Simulation summary

With r²SCAN, we obtain for B on Si's site next to interstitial Na in diamond cubic Si (Fd-3m) (in its lowest form at each charge) a V_rel (q = 0) of -1.8 Å³, a formation energy sensitivity to equibiaxial tensile strain in the (001) plane for the defect with charge 0, ∂E_form/∂ε of 14 meV/%, a rate of change of the formation energy with uniaxial-stress tensile strain along [110], q = 0, lowest value over orientations of -1 meV/% and a dE_f/dε for uniaxial stress ∥ [110] (ε > 0 in tension, q = 0, max. over orientations) of 14 meV/%. With r²SCAN, we obtain for Co on B's site in BN (F-43m) (in its lowest form at each charge) (remark: the spin is unsure; not checked against measurements) a V_rel (q = 0) of 8.5 Å³, a lower bound over defect orientations of the formation energy change per unit tensile biaxial strain in the (001) plane, defect charge 0 of -412 meV/%, a largest (most positive or least negative) strain derivative of the formation energy among defect orientations, (001) biaxial tension, q = 0 of -281 meV/%, a rate of change of the formation energy with uniaxial-stress tensile strain along [110], q = 0, lowest value over orientations of -207 meV/% and a dE_f/dε for uniaxial stress ∥ [110] (ε > 0 in tension, q = 0, max. over orientations) of -141 meV/%. Calculations on V(La) in A-La2O3 (most favourable atomic arrangement for each defect charge) with r²SCAN (remark: not checked against measurements) yield a relaxation volume (charge state -3, electron reservoir at the VBM) of 8.8 Å³, a defect relaxation volume in charge state -3 at EF = E_CBM of 7.9 Å³, a slope of defect formation energy vs. (001) biaxial tensile strain, charge state -3, Fermi level at VBM of -212 meV/%, a lowest slope of formation energy vs. tensile strain among defect orientations, uniaxial stress along [100], charge -3, Fermi level at the valence band maximum of -41 meV/% and a formation energy change per unit tensile strain under [100] uniaxial stress, highest value over orientations, q = -3, EF at the valence band maximum of -41 meV/%. Calculations on the Ti(Al)–H(i) complex in AlN (most favourable atomic arrangement for each defect charge) with r²SCAN (remark: not checked against measurements) yield a relaxation volume (charge state -1, electron reservoir at the VBM) of 8.4 Å³, a defect relaxation volume in charge state -1 at EF = E_CBM of 1.6 Å³, a slope of defect formation energy vs. (001) biaxial tensile strain, charge state -1, Fermi level at VBM of -267 meV/% and a formation energy strain slope, uniaxial tension ∥ [100], q = -1, EF − E_VBM = 0 of -95 meV/%. With r2SCAN (VASP), we obtain for B on Ga's site at the antiphase boundary on (110) in GaSb (F-43m) (in the q = 0 charge state) a relaxation volume at a bulk-like site far from the fault plane of -25.2 Å³. Calculations on the P(Si)–O(i) complex in alpha-quartz SiO2 (most favourable atomic arrangement for each defect charge) with DD-r2SCAN (remark: not checked against measurements) yield a V_rel (q = 0) of 5.4 Å³. With r2SCAN (VASP), we obtain for Ge on Si's site at the triple Shockley stacking fault (5,3) on (0001) in SiC (P63mc) (polytype 4H, Zhdanov numbers along the outward normal of the Si face, net charge 0) a relaxation volume at a bulk-like site far from the fault plane of 3.0 Å³. With r²SCAN, we obtain for the Na(Mg)–V(O) complex in MgO (most favourable atomic arrangement for each defect charge) (remark: not checked against measurements) a relaxation volume (charge state +1, electron reservoir at the VBM) of 8.1 Å³, a defect relaxation volume in charge state +1 at EF = E_CBM of 17.9 Å³, a minimum dE_f/dε over defect orientations for biaxial tensile strain in the (001) plane, q = +1, EF at the VBM of -168 meV/%, a maximum dE_f/dε over defect orientations for biaxial tensile strain in the (001) plane, q = +1, EF at the VBM of -92 meV/%, a lowest slope of formation energy vs. tensile strain among defect orientations, uniaxial stress along [110], charge +1, Fermi level at the valence band maximum of -80 meV/% and a formation energy change per unit tensile strain under [110] uniaxial stress, highest value over orientations, q = +1, EF at the valence band maximum of -44 meV/%.